Crystal; Case; Functional; Remark; Transition level above valence band of 4H-SiC (+1/-1) [eV]
hydrogen interstitial (H_i) in the vicinity of the SiO2–4H-SiC(1-100) interface; 5.6 Å from interface 2 in a-SiO2, bonded to 1 O for q = +1 and to 1 O for q = -1; DFT-r2SCAN; "one site in one model; includes a wider rearrangement of the stack; its rebonding leaves an atom further out short of a bond; involves a charge that breaks a bond of the interface's own; the H stays a proton, with its electrons on the stack's own atoms; not converged with the cell's size; its depth differs with its charge; the same calculation in HSE06 missed its lab check"; 0.74